Computed values

Q: What does DFT-r2SCAN give for MgSnTeO₆ [P3̄1c, no. 163] (for T = 600 K)?
A: The lattice thermal conductivity along the a axis within a single 100 nm grain is 4.2 W/m·K, the lattice thermal conductivity κL of an individual 100 nm crystallite along the b axis is 4.2 W/m·K and the single-grain lattice thermal conductivity κl (c axis, 100 nm grain) is 2.0 W/m·K.

Task: estimate the r²SCAN and HSE06 result for Ba₇Nb₃O₁₅ [P1, no. 1].
Answer: max. polar LO freq. 800 cm-1

Q: What does r²SCAN+U give for Co₂Pt₂O₇ [Fd3̄m, no. 227]?
A: The Co RMS displacement per axis at 298 K is 0.075 Å, the Pt RMS displacement per axis at 298 K is 0.049 Å and the O RMS displacement per axis at 298 K is 0.078 Å.

Q: What does r²SCAN + SOC give for tritin tetraoxide [Pbam, no. 55] (remark: The undoped crystal's own electrons and holes change the coefficient by 10 μV/K or more up to 10¹⁸ per cm³ at 900 K, and the second set's often at heavier doping and lower temperature too. Those values hang on the gap, and on giving electrons and holes the same relaxation time. r2SCAN usually makes a gap too narrow. HSE06 gives these bands a gap of 1.77 eV)?
A: The relaxation-time-normalized electrical conductivity of the undoped crystal parallel to the a axis at 600 K is 1.1e-05 ×10¹⁸ per Ω m s, the relaxation-time-normalized electrical conductivity of the undoped crystal parallel to the a axis at 900 K is 0.0014 ×10¹⁸ per Ω m s, the b-axis electrical conductivity per relaxation time σ/τ of the undoped material at 600 K is 1.9e-05 ×10¹⁸ per Ω m s, the b-axis electrical conductivity per relaxation time σ/τ of the undoped material at 900 K is 0.0025 ×10¹⁸ per Ω m s, the ratio of c-axis electrical conductivity to relaxation time at 600 K without doping is 5.2e-05 ×10¹⁸ per Ω m s and the ratio of c-axis electrical conductivity to relaxation time at 900 K without doping is 0.0078 ×10¹⁸ per Ω m s.

Q: What does HSE06 + SOC give for electrons in AlSe [P63/mmc]?
A: The thermopower S with 1e+18 carriers/cm³ at 900 K is -664 μV/K, the thermopower S with 1e+19 carriers/cm³ at 900 K is -466 μV/K, the thermopower S with 1e+20 carriers/cm³ at 900 K is -272 μV/K and the thermopower S with 1e+21 carriers/cm³ at 900 K is -106 μV/K.

Task: estimate the HSE06 + SOC result for SnTe₂S₆ [C2/m, no. 12].
Answer: undoped conductivity σ divided by scattering time τ at 600 K 0.00022 ×10¹⁸ per Ω m s and undoped conductivity σ divided by scattering time τ at 900 K 0.014 ×10¹⁸ per Ω m s

Task: estimate the r²SCAN+rVV10 and r²SCAN result for α-trimagnesium diantimonide.
Answer: hole Fröhlich coupling constant 0.690, binding energy E_pol of a hole polaron 19 meV, polaron-renormalized hole effective mass 0.29 m0 and mean energy of the longitudinal polar phonons 27 meV

Task: estimate the HSE06 + SOC result for electrons in BaMgZn2F8 [P-1].
Answer: thermopower S with 1e+18 carriers/cm³ at 300 K -416 μV/K, thermopower S with 1e+19 carriers/cm³ at 300 K -224 μV/K and thermopower S with 1e+20 carriers/cm³ at 300 K -74 μV/K

Q: What does DFT-r2SCAN give for Nd₃Si₂O₈Cl [C2/c, no. 15] (for T = 300 K)?
A: The κph ∥ a is 1.6 W/m·K, the κL along b is 1.8 W/m·K and the c-axis phonon thermal conductivity kph is 2.0 W/m·K.

Q: What does r²SCAN+rVV10 give for RhSF [P3m1, no. 156] (for T = 600 K)?
A: The median speed of heat-carrying phonons along the highest-κ direction is 2.8 km s⁻¹ and the median lifetime of the phonons responsible for heat conduction along the easiest heat-flow direction is 6.8 ps.

Task: estimate the DFT-r2SCAN result for Nb₂CAs MAX phase.
Answer: a-axis resistivity at 300 K 20 μΩ-cm and resistivity parallel to c at 300 K 15 μΩ-cm
In experiments on it, the resistivity is 130 μΩ cm (211 MAX phase, 300 K).

Task: estimate the DFT-HSE06 result for the Nb 3d5/2 core level of Li4TaNb3O12 [R3].
Answer: core-electron binding energy (CEBE) measured from the VB top 202.76 eV